* argutite (GeO2), yttrium-on-germanium substitution, charge +1, spin 1, about C2v symmetry, nucleus: O with 2 Ge at 1.82 Å and 1 Y at 2.11 Å, 2.88 Å from the atom with the most spin, mean of 2 alike: r2SCAN on HSE06 geometries Voronoi spin population of the atom 0.027 electrons
* an O vacancy near the interface of SiO2 on 4H-SiC(11-20), 5.0 Å into the amorphous SiO2 from interface 1, total charge 0, reaction: Si-Si + H2 → Si-H + H-Si: RPBE (remark: one path at one site in one model; not checked against measurements) forward energy barrier 2.09 eV, reverse energy barrier 2.56 eV, reaction energy -0.46 eV
* IrF6* on Al/Ir-terminated IrAl(110) with Ir* preadsorbed at 15.6 nm⁻², 1.02 nm² cell: RPBE//rev-vdW-DF2 (remark: the same calculation in rev-vdW-DF2 missed its lab check on clean surfaces) chemisorption or physisorption energy (negative if bound) -1.49 eV
* bare InAs(110), band of the rock of CH3 bonded to N (the higher in wavenumber of 2 such; one mode per cell) at the reacting site after the step SiMe3(NMe2) → SiMe3* + NMe2*, 1.6 nm² cell: rev-vdW-DF2 (remark: not checked against measurements; the product may have lower forms) IR band intensity per simulation cell (electric field along the surface normal) 0.0 km/mol
* interstitial H near the HfO2/GaAs(001) interface, the GaAs being Ga-terminated, 2.5 Å into the GaAs from interface 2, the lower cation-terminated (001) face of GaAs against HfO2, bonded to 1 As at charge +1, bonded to 1 Ga at charge -1: TASK (remark: one site in one model; the same calculation in HSE06 missed its lab check) Fermi level position above the GaAs VBM where the stable charge state changes between +1 and -1 0.64 eV
* bare hexagonal La2O3(0001) surface, C atom (in C2H5S; bonded to 3 H and C) of reacted EtSH (split into C2H5S (on La) and H (on O)), coverage 0.83 per nm²: r2SCAN ΔSCF on r2SCAN+rVV10 geometries (remark: not checked against measurements; other products may be lower) initial-state part of the C 1s shift (relative to C bonded to 3 H and C in gaseous EtSH) -0.35 eV
* one Br atom on free-standing monolayer h-BN with a six-atom hole (one ring) whose 6 rim atoms each carry one H, at the transition state for passing through: r2SCAN+rVV10 highest harmonic normal-mode frequency of the guest with all host atoms fixed 192 cm⁻¹, frozen-sheet ν̃_harm of the 2nd highest guest mode 183 cm⁻¹
* CSi (space group P63mc, no. 186), 6H polytype, in tension along [2-1-10], other stresses relaxed: RPBE true axial stress σt under 15% tensile strain 43.9 GPa, true axial stress σt under 17.5% tensile strain 47.2 GPa, true axial stress σt under 20% tensile strain 49.7 GPa, true axial stress σt under 22.5% tensile strain 51.3 GPa, true axial stress σt under 25% tensile strain 52.2 GPa, true axial stress σt under 27.5% tensile strain 52.6 GPa